diamond(111), with one H on each top C atom, reaction C-H* + HfCl4 → C-HfCl3* + HCl (ligand exchange on a hydrogen-ended surface), in-plane supercell area 0.88 nm² by r²SCAN+rVV10 → product-state bond length of the newly formed Hf–C bond 2.31 angstrom